| formula | space group | system | theory | remark | result |
|---|---|---|---|---|---|
| Nb-Cu compound NbCu2 | I4/mmm | - | LDA | - | D(E) averaged from about 0.2 eV below to about 0.2 eV above EF 0.729 states/eV per atom; Fermi velocity averaged over the Fermi surface 5.600 10⁵ m/s |
| Sr-In-Al compound Sr3In4Al2 | C2/m | (0 1 0) surface plane, 7.3 Å film | vdW-DF | - | D(E) averaged from about 0.2 eV below to about 0.2 eV above EF 0.711 states/eV per atom |
| Mg-Ir-Pd-In compound Mg3Ir2PdIn3 | - | thin (10-10)-oriented layer, about 13 Å thick (on the ordered crystal's own axes), with Ga for the outermost In | HSE06 | - | D(E) averaged from about 0.2 eV below to about 0.2 eV above EF 0.309 states/eV per atom |
| La-Au-Sn compound La5AuSn2 | Pbam | (1 0 0) surface plane, 12.1 Å film | PBEsol | - | D(E) averaged from about 0.2 eV below to about 0.2 eV above EF 1.153 states/eV per atom |
| Sr-Mg-Zn compound Sr4Mg3Zn2 | C2/m | (1 1 0) surface plane, 4.3 Å film | HSE06 | doubtful | D(E) averaged from about 0.2 eV below to about 0.2 eV above EF 0.766 states/eV per atom |
| Ge4C | C2/m | - | HSE06 | - | D(E) averaged from about 0.2 eV below to about 0.2 eV above EF 0.032 states/eV per atom |
| Ti4Al | Imma | (100) surface, 6.6 Å film | r2SCAN | - | D(E) averaged from about 0.2 eV below to about 0.2 eV above EF 1.498 states/eV per atom |
| Pt-In compound Pt5In | - | thin (010)-oriented layer, about 8 Å thick ({110} on the underlying cubic axes), with Pd for the outermost Pt | PBEsol | - | D(E) averaged from about 0.2 eV below to about 0.2 eV above EF 1.226 states/eV per atom |
| cobalt palladium antimonide CoPdSb2 | P-3m1 | - | PBEsol | - | D(E) averaged from about 0.2 eV below to about 0.2 eV above EF 0.604 states/eV per atom; Fermi velocity averaged over the Fermi surface 5.095 10⁵ m/s; Hill-averaged shear modulus GH 53.03 GPa; Young's modulus (Voigt–Reuss–Hill average) 140.8 GPa; c11 198.8 GPa; c12 112.8 GPa |
| Mg-Ga compound Mg3Ga | P-6m2 | - | HISS | - | D(E) averaged from about 0.2 eV below to about 0.2 eV above EF 0.321 states/eV per atom |
| TaVW4 | P4/mmm | - | BEEF-vdW | - | D(E) averaged from about 0.2 eV below to about 0.2 eV above EF 0.430 states/eV per atom |
| cobalt gallium germanide Co4Ga3Ge | P4/mmm | (1 1 0) surface plane, 4.0 Å film | r2SCAN | - | D(E) averaged from about 0.2 eV below to about 0.2 eV above EF 0.461 states/eV per atom; spin polarization near the Fermi level -19.63 %; largest single-site spin moment (m_max) 1.671 μ_B |
| titanium cobalt sulfide Ti3CoS6 | R-3 | (11-20) surface plane, 8.6 Å film | r2SCAN | doubtful | D(E) averaged from about 0.2 eV below to about 0.2 eV above EF 0.336 states/eV per atom; spin polarization near the Fermi level -56.41 %; largest single-site spin moment (m_max) 1.809 μ_B |
| PdNiSb | F-43m | (110) surface, 6.2 Å film | r2SCAN | - | D(E) averaged from about 0.2 eV below to about 0.2 eV above EF 0.768 states/eV per atom |
| Ca-Ag-Zn compound Ca5Ag4Zn | P4/mmm | (1 0 1) surface plane, 10.7 Å film | HSEsol | - | D(E) averaged from about 0.2 eV below to about 0.2 eV above EF 0.524 states/eV per atom |
| Pd-Au-In compound PdAuIn | R-3m | (11-20) surface plane, 4.4 Å film | rev-vdW-DF2 | - | D(E) averaged from about 0.2 eV below to about 0.2 eV above EF 0.558 states/eV per atom |
| gadolinium ruthenium silicide GdRuSi | P4/nmm | (1 0 0) surface plane, 8.3 Å film | r2SCAN | - | D(E) averaged from about 0.2 eV below to about 0.2 eV above EF 0.642 states/eV per atom; spin polarization near the Fermi level -15.70 %; largest single-site spin moment (m_max) 6.918 μ_B |
| tantalum gallium carbide Ta4Ga2C | - | thin (100)-oriented layer, about 7 Å thick (on the ordered crystal's own axes), with Ti for the outermost Ta | r2SCAN | - | D(E) averaged from about 0.2 eV below to about 0.2 eV above EF 0.638 states/eV per atom |
| tantalum diboride | I41/amd | (1 1 0) surface plane, 11.2 Å film | r2SCAN+D3(BJ)+SOC | - | D(E) averaged from about 0.2 eV below to about 0.2 eV above EF 0.249 states/eV per atom |
| HfZr5In6 | Immm | (001) surface, 6.6 Å film | HSE06 | - | D(E) averaged from about 0.2 eV below to about 0.2 eV above EF 0.944 states/eV per atom |
| Ca2Ir2Ga | Immm | (100) surface, 8.0 Å film | LDA | - | D(E) averaged from about 0.2 eV below to about 0.2 eV above EF 0.751 states/eV per atom |
| WOF3 | Cmcm | sheet, 2 layers | MS-PBEl | - | D(E) averaged from about 0.2 eV below to about 0.2 eV above EF 0.779 states/eV per atom |
| Hf-Ti-Al compound Hf2TiAl3 | P63/mmc | (10-10) surface plane, 9.2 Å film | r2SCAN | - | D(E) averaged from about 0.2 eV below to about 0.2 eV above EF 0.918 states/eV per atom |
| Au-Zn-Al compound Au2Zn2Al | Cmc21 | (1 0 0) surface plane, 8.7 Å film | PBEsol | doubtful | D(E) averaged from about 0.2 eV below to about 0.2 eV above EF 0.270 states/eV per atom |